Simulation summary

[rev-vdW-DF2] Y3Ru2Ni (No. 123): electronic density of states near the Fermi level (within about 0.4 eV) = 0.554 states/eV per atom
[r2SCAN] NbVC (No. 156): electronic density of states near the Fermi level (within about 0.4 eV) = 0.526 states/eV per atom
[LDA] Cu2InO4 (I41/a), neutral Cu-on-In antisite, 28-atom cell: electronic density of states near the Fermi level (within about 0.4 eV) = 0.454 states/eV per atom, spin polarization near the Fermi level = -0.75 %, total spin magnetic moment of the cell = 0.161 μB, maximum atom-resolved spin moment = 0.102 μB
[r2SCAN] BaTaRuAs2 (No. 119), Ge atom occupying an As lattice site (GeAs), substitution level 1/10: electronic density of states near the Fermi level (within about 0.4 eV) = 0.458 states/eV per atom
[PBEsol] Ta3Co5 (No. 65): electronic density of states near the Fermi level (within about 0.4 eV) = 0.918 states/eV per atom
[vdW-DF2] Au2Ag7 (No. 189), Pt atom occupying an Ag lattice site (PtAg) (11-fold site), substitution level 1/21: electronic density of states near the Fermi level (within about 0.4 eV) = 0.283 states/eV per atom
[r2SCAN] Ti3Sn (No. 139), vanadium atom occupying a Ti lattice site (site 1 of 2), substitution level 1/27 (remark: doubtful: the cells may be in different spin or electronic states, so their differences needn't come from the stated change): electronic density of states near the Fermi level (within about 0.4 eV) = 0.923 states/eV per atom
[r²SCAN+D3(BJ)] TaW2MoS8 (No. 1), neutral S-on-W antisite defect (SW) (site 1 of 2), periodic cell with 24 atoms: electronic density of states near the Fermi level (within about 0.4 eV) = 0.155 states/eV per atom
[PBEsol] BaFeP (No. 129), neutral P vacancy defect (VP), periodic cell with 24 atoms: electronic density of states near the Fermi level (within about 0.4 eV) = 0.865 states/eV per atom, spin polarization near the Fermi level = -17.07 %, total spin magnetic moment of the cell = 4.939 μB, maximum atom-resolved spin moment = 1.497 μB
[rMS-RPBEl] ordered Mg1.75Cd0.25Rh (No. 74), dopants on mutually distant sites: electronic density of states near the Fermi level (within about 0.4 eV) = 0.402 states/eV per atom
[LDA] CuAu-type NbIr: electronic density of states near the Fermi level (within about 0.4 eV) = 0.844 states/eV per atom
[PBEsol] Hf2TaMoSi2 (Pmc21), neutral Ta interstitial, 24-atom cell: electronic density of states near the Fermi level (within about 0.4 eV) = 0.380 states/eV per atom
[rVV10] HfZrTiTe6 (P3m1), neutral Hf vacancy, 36-atom cell: electronic density of states near the Fermi level (within about 0.4 eV) = 0.538 states/eV per atom
[PBEsol] Nb2Al3 (Fdd2), Zn substituting for Al (10-fold site), 1 in 18: electronic density of states near the Fermi level (within about 0.4 eV) = 0.519 states/eV per atom
[r2SCAN] Fe4Co2PtNi9 (No. 47), Ga atom occupying a Ni lattice site (GaNi) (site 2 of 5), dopant: Ga, 5.56%: electronic density of states near the Fermi level (within about 0.4 eV) = 0.547 states/eV per atom, spin polarization near the Fermi level = -47.56 %, total spin magnetic moment of the cell = 44.27 μB, maximum atom-resolved spin moment = 3.231 μB
[PBEsol] Ir2Al3 (P-3m1), neutral Ir vacancy, 45-atom cell: electronic density of states near the Fermi level (within about 0.4 eV) = 0.465 states/eV per atom
[rev-vdW-DF2] anti-ThCr2Si2-type La2BiO2, Hf atom occupying a Bi lattice site (HfBi), substitution level 1/5: electronic density of states near the Fermi level (within about 0.4 eV) = 0.247 states/eV per atom
[PBEsol] Co3CuAl4 (P2/m), Pt substituting for Cu, 1 in 4: electronic density of states near the Fermi level (within about 0.4 eV) = 0.569 states/eV per atom
[r2SCAN] Li3LaAu4 (No. 12): electronic density of states near the Fermi level (within about 0.4 eV) = 0.361 states/eV per atom
[r²SCAN+D4] Sr2Ag5Ga3 (No. 115), neutral Ga-on-Ag antisite defect (GaAg) (site 2 of 4), periodic cell with 30 atoms: electronic density of states near the Fermi level (within about 0.4 eV) = 0.371 states/eV per atom
[r²SCAN+rVV10] BaCu2Al3 (No. 191), neutral Cu-on-Al antisite defect (CuAl), periodic cell with 36 atoms: electronic density of states near the Fermi level (within about 0.4 eV) = 0.381 states/eV per atom
[HSE06] V2W (I4/mmm), neutral V vacancy, 27-atom cell: electronic density of states near the Fermi level (within about 0.4 eV) = 0.985 states/eV per atom
[HSE06] TaNiSi (No. 189), As atom occupying a Si lattice site (AsSi) (next to 3 Ni and 6 Ta), dopant: As, 16.7%: electronic density of states near the Fermi level (within about 0.4 eV) = 0.441 states/eV per atom
[r²SCAN+rVV10] Hf2V3Pt (No. 166): electronic density of states near the Fermi level (within about 0.4 eV) = 0.784 states/eV per atom